zincblende AlP, +1.2% axial strain in the [111] direction by DFT (LDA) -> energy relative to the unstrained structure 1.348 meV atom⁻¹, uniaxial stress (tension positive) 1.800 GPa
rocksalt CaSe (Fm3̄m, cubic), ε = +1.5% along [111], all other strain components zero by PET-OMat-S (machine-learned potential) -> energy relative to the unstrained structure 1.545 meV atom⁻¹, uniaxial stress (tension positive) 1.243 GPa